Compound  Symmetry  Functional  Remark  Average DOS within approximately ±0.2 eV of the Fermi level [states/eV per atom]
PdNiCu4Ga4  P4mm  PW91  doubtful: the k-mesh, or the interpolation on it, may be too coarse  0.422